Computed values

We ran N12 on Rb2AgAuTe2 (P-6m2, #187) and found that its bulk modulus is 26 GPa.
When CsKCd2OSe2 (Cm, #8) is calculated with MACE-MPA-0 (machine-learned potential), the bulk modulus is 16 GPa.